First-principles data

- Ag2ZnCl4 in Pnma: DFT-r2SCAN density ρ 4.17 g/cm3, E_hull (compound itself excluded from the hull) 2 meV per atom, cohesive energy 2.71 eV atom⁻¹
- Hf4AlN2 in Cmcm: DFT-r2SCAN density ρ 12.07 g/cm3, E_hull (compound itself excluded from the hull) 71 meV per atom, cohesive energy 6.74 eV atom⁻¹, density of states at the Fermi level 0.35 per eV per atom
- Ca2AgSi3 in Fmmm: DFT-r2SCAN density ρ 3.51 g/cm3, cohesive energy 4.02 eV atom⁻¹, density of states at the Fermi level 0.126 per eV per atom
- PtCuBe2 in P4/mmm: DFT-r2SCAN density ρ 10.83 g/cm3, E_hull (compound itself excluded from the hull) 48 meV per atom, cohesive energy 4.73 eV atom⁻¹, density of states at the Fermi level 0.29 per eV per atom
- Mg2CdF6 in P4_2/mnm: DFT-r2SCAN density ρ 4.17 g/cm3, E_hull (compound itself excluded from the hull) 33 meV per atom, cohesive energy 4.43 eV atom⁻¹
- Li3Mg2TaO6 in C2/m: DFT-r2SCAN density ρ 5.11 g/cm3, E_hull (compound itself excluded from the hull) 16 meV per atom, cohesive energy 5.54 eV atom⁻¹
- K4Ti9Sb6Te6 in R-3m: r2SCAN+rVV10 density ρ 5.13 g/cm3, E_hull (compound itself excluded from the hull) 80 meV per atom, cohesive energy 3.95 eV atom⁻¹, density of states at the Fermi level 0.29 per eV per atom
- corundum-type Mg4Nb2O9: DFT-r2SCAN density ρ 4.39 g/cm3, E_hull (compound itself excluded from the hull) -16 meV per atom, cohesive energy 6.02 eV atom⁻¹